DFT results

| crystal | symmetry | system | theory | remark | surface energy [J/m²] |
|---|---|---|---|---|---|
| InAu2SbBi2 (11-20) surface | R3m | 9.4 Å film | LDA | doubtful: it includes the strain energy of another functional's geometry | 0.64 |